Within r²SCAN+rVV10, CuSi2AsP2 (Cc, No. 9) is found to have a calculated Eg of 0.54 eV. Within hybrid DFT (HSE06), BaBr2 (Pbcm) is found to have a calculated Eg of 5.16 eV. La2ZnSnO6 (R-3) was studied in DD-r²SCANH with spin-orbit coupling, where its calculated Eg equals 5.73 eV. Within hybrid DFT (HSE06), KNa2AgBr4 (P4/mmm, No. 123) is found to have a calculated Eg of 2.74 eV.